First-principles data

Q: What does r2SCAN+D3(BJ) give for SrB2PbO6 (space group R-3) ((0001) plane strained biaxially by -1.5%)?
A: The calculated band gap is 2.66 eV.

Q: What does PBEsol give for CrNbO3 (space group R-3)?
A: The net magnetic moment is 0.48 μB per atom.